Computed values

Calculations on Nb2OC (Imm2) with SevenNet-0 (machine-learned potential) yield an enthalpy of formation of -0.94 eV per atom.